With r2SCAN+rVV10, we obtain for orthorhombic LiCeBiS4 (Imma) a 5d orbital population per Ce atom (occupied states) of 2.1, a 4f orbital population per Ce atom (occupied states) of 1.0, a centre of gravity of the occupied Ce 4f states with respect to the top of the valence band of -1.06 eV, a 6s orbital population per Bi atom (occupied states) of 2.0, a centre of gravity of the occupied Bi 6s states with respect to the top of the valence band of -9.48 eV and a 6p orbital population per Bi atom (occupied states) of 2.1.

With r2SCAN, we obtain for KMnHfS3 (Cmcm) a 3p orbital population per K atom (occupied states) of 6.0, a band center ε_3p − EF of occupied K states of -15.28 eV, a 3d orbital population per Mn atom (occupied states) of 5.5, a band center ε_3d − EF of occupied Mn states of -3.36 eV, a 5d orbital population per Hf atom (occupied states) of 2.9 and a 3p orbital population per S atom (occupied states) of 4.8.

With r2SCAN, we obtain for orthorhombic Na2BaNb2O7 (Imm2) a 5p orbital population per Ba atom (occupied states) of 5.9, a centre of gravity of the occupied Ba 5p states with respect to the top of the valence band of -10.22 eV, a 4d orbital population per Nb atom (occupied states) of 2.6, a centre of gravity of the occupied Nb 4d states with respect to the top of the valence band of -3.50 eV, a 2p orbital population per O atom (occupied states) of 5.0 and a centre of gravity of the occupied O 2p states with respect to the top of the valence band of -2.14 eV.

With r2SCAN, we obtain for orthorhombic Y3Co2Si7 (Cmmm) a 4d orbital population per Y atom (occupied states) of 2.4, a band center ε_4d − EF of occupied Y states of -3.14 eV, a 3d orbital population per Co atom (occupied states) of 8.1, a band center ε_3d − EF of occupied Co states of -2.29 eV, a 3p orbital population per Si atom (occupied states) of 2.7 and a band center ε_3p − EF of occupied Si states of -3.67 eV.

With r2SCAN+rVV10, we obtain for Cs2BeHfS4 (Fddd) a 5p orbital population per Cs atom (occupied states) of 6.0, a centre of gravity of the occupied Cs 5p states with respect to the top of the valence band of -7.62 eV, a 5d orbital population per Hf atom (occupied states) of 2.8, a 3p orbital population per S atom (occupied states) of 4.7 and a centre of gravity of the occupied S 3p states with respect to the top of the valence band of -1.61 eV.

With r2SCAN+U, we obtain for monoclinic La2Cu2O5 (C2/m) a 2p orbital population per O atom (occupied states) of 4.9 and a centre of gravity of the occupied O 2p states with respect to the top of the valence band of -2.19 eV.

Calculations on monoclinic Fe3O4 (P2/m) with r2SCAN+U yield a 3d orbital population per Fe atom (occupied states) of 5.8, a centre of gravity of the occupied Fe 3d states with respect to the top of the valence band of -6.04 eV, a 2p orbital population per O atom (occupied states) of 5.2 and a centre of gravity of the occupied O 2p states with respect to the top of the valence band of -4.69 eV.

With r2SCAN, we obtain for monoclinic KUO2(NO3)3 (C2/c) a 2p orbital population per N atom (occupied states) of 1.8, a centre of gravity of the occupied N 2p states with respect to the top of the valence band of -7.31 eV, a 2p orbital population per O atom (occupied states) of 4.4 and a centre of gravity of the occupied O 2p states with respect to the top of the valence band of -2.54 eV.

Calculations on BaMg2FeH8 (P-3m1) with r2SCAN yield a 5p orbital population per Ba atom (occupied states) of 6.0, a centre of gravity of the occupied Ba 5p states with respect to the top of the valence band of -12.40 eV, a 3d orbital population per Fe atom (occupied states) of 7.3, a centre of gravity of the occupied Fe 3d states with respect to the top of the valence band of -0.89 eV, a 1s orbital population per H atom (occupied states) of 1.5 and a centre of gravity of the occupied H 1s states with respect to the top of the valence band of -3.38 eV.

With r2SCAN, we obtain for monoclinic Ag2Ga3Al (C2/m) a 3p orbital population per Al atom (occupied states) of 2.1 and a band center ε_3p − EF of occupied Al states of -4.45 eV.

Calculations on monoclinic Na2PmYTe4 (P2/m) with r2SCAN+rVV10 yield a 5d orbital population per Pm atom (occupied states) of 1.9, a 4d orbital population per Y atom (occupied states) of 1.8, a 5s orbital population per Te atom (occupied states) of 1.7, a centre of gravity of the occupied Te 5s states with respect to the top of the valence band of -10.21 eV, a 5p orbital population per Te atom (occupied states) of 4.8 and a centre of gravity of the occupied Te 5p states with respect to the top of the valence band of -1.77 eV.

Calculations on monoclinic Sc6Ge2SiSe3 (C2/m) with r2SCAN yield a 3d orbital population per Sc atom (occupied states) of 1.8, a band center ε_3d − EF of occupied Sc states of -2.31 eV, a 4s orbital population per Ge atom (occupied states) of 1.5, a band center ε_4s − EF of occupied Ge states of -8.19 eV, a 4p orbital population per Ge atom (occupied states) of 3.4 and a band center ε_4p − EF of occupied Ge states of -1.68 eV.

Calculations on triclinic C6H12CaO12S2 (P-1) with r2SCAN+rVV10 yield a 3p orbital population per S atom (occupied states) of 1.5 and a centre of gravity of the occupied S 3p states with respect to the top of the valence band of -7.17 eV.

Calculations on orthorhombic WAlGe (F222) with r2SCAN yield a 4p orbital population per Ge atom (occupied states) of 2.7 and a band center ε_4p − EF of occupied Ge states of -4.48 eV.

With r2SCAN, we obtain for Y3Co2Sn4 (C2/m) a 4d orbital population per Y atom (occupied states) of 2.2, a band center ε_4d − EF of occupied Y states of -2.21 eV, a 3d orbital population per Co atom (occupied states) of 7.8, a band center ε_3d − EF of occupied Co states of -2.20 eV, a 5s orbital population per Sn atom (occupied states) of 1.4 and a band center ε_5s − EF of occupied Sn states of -7.88 eV.

With r2SCAN, we obtain for tetragonal YRuPtGe2 (I-4m2) a 4d orbital population per Y atom (occupied states) of 2.0, a band center ε_4d − EF of occupied Y states of -2.93 eV, a 4d orbital population per Ru atom (occupied states) of 7.5, a band center ε_4d − EF of occupied Ru states of -2.56 eV, a 5d orbital population per Pt atom (occupied states) of 8.9 and a band center ε_5d − EF of occupied Pt states of -4.49 eV.

Calculations on monoclinic Th2OsInPb (P21/m) with r2SCAN yield a 6d orbital population per Th atom (occupied states) of 2.7, a band center ε_6d − EF of occupied Th states of -2.24 eV, a 5f orbital population per Th atom (occupied states) of 0.5, a band center ε_5f − EF of occupied Th states of -1.79 eV, a 5d orbital population per Os atom (occupied states) of 7.0 and a band center ε_5d − EF of occupied Os states of -2.39 eV.

Calculations on triclinic RbMnSn2I8 (P-1) with r2SCAN+U+rVV10 yield a 4p orbital population per Rb atom (occupied states) of 6.0, a centre of gravity of the occupied Rb 4p states with respect to the top of the valence band of -10.52 eV, a 3d orbital population per Mn atom (occupied states) of 5.3, a centre of gravity of the occupied Mn 3d states with respect to the top of the valence band of -4.14 eV, a 5s orbital population per Sn atom (occupied states) of 1.9 and a centre of gravity of the occupied Sn 5s states with respect to the top of the valence band of -5.58 eV.

With r2SCAN, we obtain for rhombohedral BaPbF6 (R-3m) a 5p orbital population per Ba atom (occupied states) of 6.0, a centre of gravity of the occupied Ba 5p states with respect to the top of the valence band of -8.42 eV, a 6s orbital population per Pb atom (occupied states) of 0.8, a centre of gravity of the occupied Pb 6s states with respect to the top of the valence band of -5.82 eV, a 6p orbital population per Pb atom (occupied states) of 0.7 and a centre of gravity of the occupied Pb 6p states with respect to the top of the valence band of -2.66 eV.

With r2SCAN, we obtain for Ba2Ag3AlGe4 (P-4m2) a 5p orbital population per Ba atom (occupied states) of 6.0, a band center ε_5p − EF of occupied Ba states of -13.50 eV, a 4d orbital population per Ag atom (occupied states) of 9.8, a band center ε_4d − EF of occupied Ag states of -5.14 eV, a 3p orbital population per Al atom (occupied states) of 2.1 and a band center ε_3p − EF of occupied Al states of -4.05 eV.

Calculations on rhombohedral ZnNi4O8 (R-3m) with r2SCAN+U yield a 3d orbital population per Zn atom (occupied states) of 9.9, a centre of gravity of the occupied Zn 3d states with respect to the top of the valence band of -5.09 eV, a 3d orbital population per Ni atom (occupied states) of 8.0, a centre of gravity of the occupied Ni 3d states with respect to the top of the valence band of -4.34 eV, a 2p orbital population per O atom (occupied states) of 4.9 and a centre of gravity of the occupied O 2p states with respect to the top of the valence band of -4.16 eV.

With r2SCAN+rVV10, we obtain for Rb2CeSc2Se6 (C2/m) a 4p orbital population per Rb atom (occupied states) of 6.0, a centre of gravity of the occupied Rb 4p states with respect to the top of the valence band of -10.50 eV, a 5d orbital population per Ce atom (occupied states) of 2.2, a 4f orbital population per Ce atom (occupied states) of 1.0, a centre of gravity of the occupied Ce 4f states with respect to the top of the valence band of -0.64 eV and a 3d orbital population per Sc atom (occupied states) of 1.6.

With r2SCAN, we obtain for orthorhombic Zr12Al3Sb (Pmmm) a 5p orbital population per Sb atom (occupied states) of 3.6 and a band center ε_5p − EF of occupied Sb states of -3.89 eV.

Calculations on rhombohedral Na2Sn(BO3)2 (R-3) with r2SCAN yield a 2p orbital population per O atom (occupied states) of 5.0 and a centre of gravity of the occupied O 2p states with respect to the top of the valence band of -2.47 eV.

With r2SCAN, we obtain for α-Zn3V2O8 a 3d orbital population per Zn atom (occupied states) of 9.9, a centre of gravity of the occupied Zn 3d states with respect to the top of the valence band of -4.36 eV, a 3d orbital population per V atom (occupied states) of 2.9, a centre of gravity of the occupied V 3d states with respect to the top of the valence band of -3.38 eV, a 2p orbital population per O atom (occupied states) of 5.0 and a centre of gravity of the occupied O 2p states with respect to the top of the valence band of -2.69 eV.

With r2SCAN, we obtain for tetragonal FePd5As (P4/mmm) a 3d orbital population per Fe atom (occupied states) of 6.3, a band center ε_3d − EF of occupied Fe states of -4.20 eV, a 4d orbital population per Pd atom (occupied states) of 9.3, a band center ε_4d − EF of occupied Pd states of -3.20 eV, a 4s orbital population per As atom (occupied states) of 1.6 and a band center ε_4s − EF of occupied As states of -12.32 eV.

With r2SCAN+U, we obtain for Tl3CaCu2F9 (C2) a 6s orbital population per Tl atom (occupied states) of 1.9, a centre of gravity of the occupied Tl 6s states with respect to the top of the valence band of -1.95 eV, a 6p orbital population per Tl atom (occupied states) of 0.5, a centre of gravity of the occupied Tl 6p states with respect to the top of the valence band of -2.98 eV, a 3d orbital population per Cu atom (occupied states) of 9.1 and a centre of gravity of the occupied Cu 3d states with respect to the top of the valence band of -3.01 eV.

With r2SCAN, we obtain for orthorhombic LaFe2AsN (Cmcm) a 4s orbital population per As atom (occupied states) of 1.5, a band center ε_4s − EF of occupied As states of -12.37 eV, a 4p orbital population per As atom (occupied states) of 3.9, a band center ε_4p − EF of occupied As states of -4.52 eV, a 2p orbital population per N atom (occupied states) of 4.1 and a band center ε_2p − EF of occupied N states of -4.14 eV.

Calculations on MgCuGa5 (P4/mmm) with r2SCAN yield a 3d orbital population per Cu atom (occupied states) of 9.7, a band center ε_3d − EF of occupied Cu states of -4.07 eV, a 4s orbital population per Ga atom (occupied states) of 1.2, a band center ε_4s − EF of occupied Ga states of -6.06 eV, a 4p orbital population per Ga atom (occupied states) of 2.2 and a band center ε_4p − EF of occupied Ga states of -4.07 eV.

Calculations on orthorhombic Ba2MnAs2 (Ibam) with r2SCAN+rVV10 yield a 5p orbital population per Ba atom (occupied states) of 6.0, a centre of gravity of the occupied Ba 5p states with respect to the top of the valence band of -13.32 eV, a 3d orbital population per Mn atom (occupied states) of 5.5, a centre of gravity of the occupied Mn 3d states with respect to the top of the valence band of -2.75 eV, a 4s orbital population per As atom (occupied states) of 1.8 and a centre of gravity of the occupied As 4s states with respect to the top of the valence band of -9.65 eV.

With r2SCAN+U, we obtain for monoclinic Ra2NpO2(PO4)2 (C2/m) a 6d orbital population per Np atom (occupied states) of 1.7, a centre of gravity of the occupied Np 6d states with respect to the top of the valence band of -3.61 eV, a 5f orbital population per Np atom (occupied states) of 3.7, a centre of gravity of the occupied Np 5f states with respect to the top of the valence band of -1.44 eV, a 3p orbital population per P atom (occupied states) of 1.1 and a centre of gravity of the occupied P 3p states with respect to the top of the valence band of -4.53 eV.

Calculations on orthorhombic EuTa2O6 (Pnma) with r2SCAN yield a 2p orbital population per O atom (occupied states) of 4.9 and a centre of gravity of the occupied O 2p states with respect to the top of the valence band of -5.97 eV.